Computed values

self-trapped holes (a peroxide at charge +2) in amorphous In-Ga-Zn oxide (In:Ga:Zn = 4:2:3), n-type limit (EF at the CBM), versus the ideal film by HISS (remark: a learned potential made the glass; not checked against measurements, and a related check on crystals missed) → standard deviation of the site-resolved formation energy at the valence band maximum (q = +2) 0.39 eV